Computed values

Crystal, Symmetry, System, Theory, Azimuthally averaged tensile surface stress [N/m]
Ho1 Zn2(101) surface, Imma, "terminated by 2 Zn, with Ho beneath", r2SCAN, 0.9
TlNiO3 (thallium nickelate), Pnma, "(121) surface, O-terminated, with 3 O beneath", r2SCAN, 2.4
Al6 O1 Si8 Sr13(001) surface, C2/m, "terminated by a half-occupied layer of SrO, with Si beneath", r2SCAN, 0.7
Hf3ZnN, Cmcm, "(010) surface, ending in Zn over 2 Hf", r2SCAN, 3.2